Calculated properties

DFT-PBE gives a neutral V_Al center (site 4 of 4) in Al4As3Sb (space group Cm, monoclinic) (+1.2% biaxial strain in the (10-10) plane of the ordered structure, 32-atom supercell) (remark: doubtful) a total spin magnetic moment of the cell of 0.154 μ_B and a max. atomic spin moment ms of 0.035 μ_B. r2SCAN+rVV10 gives a N_O center (site 2 of 4) in NiO8ICl (space group R3, rhombohedral) (1-in-24 replacement) a total spin magnetic moment of the cell of 7 μ_B and a max. atomic spin moment ms of 1.664 μ_B. DFT-r2SCAN predicts that a N_O center (site 1 of 5) in In2GeSiO7 (space group Cm, monoclinic) (1-in-21 replacement) has a total spin magnetic moment of the cell of 1.002 μ_B. WC gives a Ga_Si center in willemite-II trisilicon tetranitride (1-in-12 replacement) a total spin magnetic moment of the cell of 1 μ_B and a max. atomic spin moment ms of 0.037 μ_B. PBEsol+U gives a neutral O vacancy (3-fold site) in MgV2O6 (space group C2/m) (27-atom cell) a total spin magnetic moment of the cell of 2 μ_B and a max. atomic spin moment ms of 1.062 μ_B. PBE+D3 predicts that Zn substituting for Al (site 2 of 3) in Al5P3Sb2 (space group I-4m2) (4% Zn) (remark: doubtful) has a total spin magnetic moment of the cell of 0.387 μ_B and a max. atomic spin moment ms of 0.032 μ_B. DFT-r2SCAN gives N substituting for O (site 5 of 5) in Ba4Zr2HfTiO12 (space group I4mm) (4.17% N) a total spin magnetic moment of the cell of 1 μ_B and a max. atomic spin moment ms of 0.526 μ_B. DFT-r2SCAN gives an In_Pb center in nadorite (PbSbO2Cl) (1-in-6 replacement) a total spin magnetic moment of the cell of 1 μ_B and a max. atomic spin moment ms of 0.193 μ_B. DFT-HSE06 gives a neutral V_P center in Al5PAs4 (space group R3m, rhombohedral) (40-atom supercell) (remark: doubtful) a total spin magnetic moment of the cell of 0.500 μ_B and a max. atomic spin moment ms of 0.036 μ_B. DFT-PBEsol gives a Cl_S center (next to 1 Be and 3 Zn) in Mg2BeZn2S5 (space group R3m, rhombohedral) (1-in-20 replacement) (remark: doubtful) a total spin magnetic moment of the cell of 0.329 μ_B and a max. atomic spin moment ms of 0.016 μ_B. DFT-PBEsol predicts that a neutral Pd_Zr center (10-fold site) in Zr2PdNiSn2 (space group R3m, rhombohedral) (24-atom supercell) has a total spin magnetic moment of the cell of 0.074 μ_B and a max. atomic spin moment ms of 0.009 μ_B. RPBE predicts that a Bi_S center in orthorhombic iron disulphide (+2% (001) epitaxial strain, dopant fraction 1/16) (remark: doubtful: the moment doesn't fit the electron count, so bands are partly filled on this k-mesh) has a total spin magnetic moment of the cell of 0.898 μ_B and a max. atomic spin moment ms of 0.282 μ_B. DFT-PBEsol gives a Ni_Zn center in MgCdZnO3 (space group Cm, monoclinic) (1-in-6 replacement) a total spin magnetic moment of the cell of 2.074 μ_B and a max. atomic spin moment ms of 1.490 μ_B. PW91 gives a Sb_Si center (site 3 of 5) in SnSi5 (space group P3m1, trigonal) (1-in-20 replacement) (remark: doubtful) a total spin magnetic moment of the cell of 0.309 μ_B and a max. atomic spin moment ms of 0.009 μ_B. PW91 predicts that a Cd_In center in ScInGa2O6 (space group R3, rhombohedral) (1-in-4 replacement) has a total spin magnetic moment of the cell of 1 μ_B and a max. atomic spin moment ms of 0.070 μ_B. DFT-r2SCAN predicts that a neutral V_O center (site 1 of 9) in Ba2SrTi3O9 (space group Pm, monoclinic) (30-atom supercell) (remark: doubtful: the moment doesn't fit the electron count, so bands are partly filled on this k-mesh) has a total spin magnetic moment of the cell of 1.628 μ_B and a max. atomic spin moment ms of 0.200 μ_B.